Calculated properties

compound; system; theory; remark; result
Ru(CO)5 adsorbed on Ru(0001) precovered with 7.5 H per nm²; 1.59 nm² cell; RPBE//rev-vdW-DF2; "the same calculation in rev-vdW-DF2 missed its lab check on clean surfaces; a ligand is bound by another atom than usual; it may split as it lands"; adsorption energy E_ads (negative = bound) -1.88 eV
otherwise hydrogen-covered germanium (110) surface; reaction F* + H* → HF(g) (recombinative desorption) at two top atoms that face each other across a trough (Ge-F and Ge-H), cell cross-section 1.36 nm² parallel to the surface; HSE06-D3(BJ)//r²SCAN+rVV10; not checked against measurements; "reaction energy ΔE_r to the isolated products 1.99 eV; ΔE_r to the adsorbed product state, prior to desorption 1.80 eV; product desorption energy 0.19 eV"